DFT results

Compound	Space group	System	Functional	Remark	Result
α-GaN	-	B replacing Ga adjacent to a Ga vacancy, charge -3, C1 symmetry, local vibrational mode: the highest of 6 found about its light atoms, mainly a stretch of N-B	DFT (r2SCAN)	the defect has a further local mode, which wasn't calculated; further local modes may be missing	isotope shift of the harmonic wavenumber (¹⁰B in place of ¹¹B at the defect's B) 22.5 cm-1; isotope shift of the harmonic wavenumber (¹⁵N in place of ¹⁴N at an N 1.51 Å from the defect's B) -13.7 cm-1
β-Si3N4	P63/m	Al on Si's site next to C on Si's site, charge -1, Cs symmetry, local vibrational mode: the 2nd highest of 2, in a phonon gap	DFT (r2SCAN)	its lab check passed, but had no case like this	isotope shift of the harmonic wavenumber (¹³C in place of ¹²C at the defect's C) -6.7 cm-1
4H-SiC	-	Ga replacing Si adjacent to a C interstitial, 4H polytype, charge +1, Cs symmetry, local vibrational mode: the only one, mainly a stretch of C-C	DFT (r2SCAN)	-	isotope shift of the harmonic wavenumber (¹³C in place of ¹²C at the defect's C) -36.6 cm-1; isotope shift of the harmonic wavenumber (¹³C in place of ¹²C at a C 1.25 Å from the defect's C) -35.1 cm-1
monoclinic HfO<sub>2</sub>	P2<sub>1</sub>/c	interstitial C atom, charge +4, C1 symmetry, local vibrational mode: the highest of 4	DFT (r2SCAN)	its lab check passed, but had no case like this; the structure may be metastable in r2SCAN	isotope shift of the harmonic wavenumber (¹³C in place of ¹²C at the defect's C) -34.3 cm-1; isotope shift of the harmonic wavenumber (¹⁸O in place of ¹⁶O at an O 1.39 Å from the defect's C) -5.4 cm-1
beta-Ga<sub>2</sub>O<sub>3</sub>	-	C replacing O adjacent to an interstitial H atom, charge +1, at a 3-fold site of O, C1 symmetry, local vibrational mode: the 3rd highest of 4, a bend or wag of H across its bond to O	DFT (r2SCAN)	-	isotope shift of the harmonic wavenumber (D in place of the defect's H) -366.4 cm-1; harmonic H/D wavenumber ratio (D in place of the defect's H) 1.385; isotope shift of the harmonic wavenumber (¹⁸O in place of ¹⁶O at an O 1.04 Å from the defect's H) -1.7 cm-1
diamond cubic Si	-	Al substitutional adjacent to an interstitial C atom, charge -1, Cs symmetry, local vibrational mode: the 2nd highest of 3	DFT (r2SCAN)	-	isotope shift of the harmonic wavenumber (¹³C in place of ¹²C at the defect's C) -21.8 cm-1; isotope shift of the harmonic wavenumber (³⁰Si in place of ²⁸Si at a Si 1.75 Å from the defect's C) -5.4 cm-1
zincblende ZnSe	-	Se vacancy adjacent to an interstitial H atom, charge +1, C2v symmetry, local vibrational mode: the 2nd highest of 3, a bend or wag of H across its bonds to Zn and Zn	DFT (r2SCAN)	-	isotope shift of the harmonic wavenumber (D in place of the defect's H) -221.7 cm-1; harmonic H/D wavenumber ratio (D in place of the defect's H) 1.404
monoclinic ZrO<sub>2</sub>	-	C replacing O adjacent to an interstitial H atom, charge +3, at a 3-fold site of O, C1 symmetry, local vibrational mode: the highest of 5, mainly a stretch of C-H	DFT (r2SCAN)	-	isotope shift of the harmonic wavenumber (D in place of the defect's H) -828.4 cm-1; harmonic H/D wavenumber ratio (D in place of the defect's H) 1.364; isotope shift of the harmonic wavenumber (¹³C in place of ¹²C at the defect's C) -8.4 cm-1
bixbyite In2O3	Ia-3	interstitial O next to interstitial O, charge 0, C1 symmetry, local vibrational mode: the highest of 2, mainly a stretch of O-O	DFT (r2SCAN)	its lab check passed, but had no case like this	isotope shift of the harmonic wavenumber (¹⁸O in place of ¹⁶O at both of the defect's O) -24.8 cm-1; isotope shift of the harmonic wavenumber (¹⁸O in place of ¹⁶O at an O 1.49 Å from the defect's O) -26.6 cm-1
alpha-quartz SiO<sub>2</sub>	-	C replacing Si adjacent to C replacing Si, charge +1, C1 symmetry, local vibrational mode: the 4th highest of 5	DFT (r2SCAN)	its lab check passed, but had no case like this; may lie within the host's longitudinal optical band	isotope shift of the harmonic wavenumber (¹³C in place of ¹²C at both of the defect's C) -21.1 cm-1; isotope shift of the harmonic wavenumber (¹⁸O in place of ¹⁶O at an O 1.33 Å from the defect's C) -11.4 cm-1
InGaZnO4	P2/m	Si on Ga's site next to interstitial O, Ga and Zn ordered in rows, charge -1, C1 symmetry, local vibrational mode: the 4th highest of 4, mainly a stretch of O-Si	DFT (r2SCAN)	its lab check passed, but had no case like this	isotope shift of the harmonic wavenumber (³⁰Si in place of ²⁸Si at the defect's Si) -4.4 cm-1; isotope shift of the harmonic wavenumber (¹⁸O in place of ¹⁶O at an O 1.72 Å from the defect's Si) -21.7 cm-1
ordered Hf<sub>0.5</sub>Zr<sub>0.5</sub>O<sub>2</sub>	Pc	N replacing O adjacent to W replacing Hf, polar orthorhombic phase, Hf and Zr in alternate (001) planes, charge +1, at a 3-fold site of O, C1 symmetry, local vibrational mode: the only one, mainly a stretch of W-N	DFT (r2SCAN)	its lab check passed, but had no case like this	isotope shift of the harmonic wavenumber (¹⁵N in place of ¹⁴N at the defect's N) -29.1 cm-1